HSE06+D3 run on VMo7F48 (Immm) finished: calculated energy band gap = 1.21 eV